According to r2SCAN+rVV10, the removal of one surface atom as AuI(g) on I-covered Au(100) at a coverage of 8.9 I atoms/nm², starting from the clean surface (1.34 nm² surface cell) (remark: not checked against measurements; a rebuilt layer, which a real surface needn't reach; an upper bound) has a lowest-energy removal cost among the sites examined, any ligands taken off the surface of 2.13 eV.
At the rev-vdW-DF2//r2SCAN+rVV10 level, the removal of one surface atom as PdF2(g) on F-covered Pd(111) at a coverage of 30.5 F atoms/nm², starting from the clean surface (0.79 nm² surface cell) (remark: not checked against measurements; a rebuilt layer, which a real surface needn't reach; an upper bound; its electronic state is in doubt) shows a lowest-energy removal cost among the sites examined, any ligands taken off the surface of 3.23 eV.